{"compound": "BaMgS2O8", "space_group": "No. 148", "method": "SevenNet-0+D3(BJ) (machine-learned potential)", "C44 [GPa]": 40.35, "Poisson's ratio νH in the Hill approximation": 0.241}
{"compound": "Cu2SeTe", "space_group": "I-42d", "method": "PET-MAD-S 1.6 (machine-learned potential)", "C44 [GPa]": 16.97, "maximum zone-centre vibrational frequency of the computational cell [cm-1]": 234.1, "Poisson's ratio νH in the Hill approximation": 0.415, "aggregate compressional wave velocity VP [km/s]": 3.800, "isotropic aggregate VS [km/s]": 1.446, "elastic-constant Debye temperature TD [K]": 173.3}
{"compound": "CdZnTe2", "space_group": "P3m1", "method": "MACE-MPA-0 (machine-learned potential)", "C44 [GPa]": 12.57, "Poisson's ratio νH in the Hill approximation": 0.328, "aggregate compressional wave velocity VP [km/s]": 3.312, "isotropic aggregate VS [km/s]": 1.676, "elastic-constant Debye temperature TD [K]": 174.0}
{"compound": "Mn3Au4", "space_group": "No. 139", "method": "PET-OMat-S (machine-learned potential)", "remark": "not the ground state", "C44 [GPa]": 58.81, "Poisson's ratio νH in the Hill approximation": 0.389}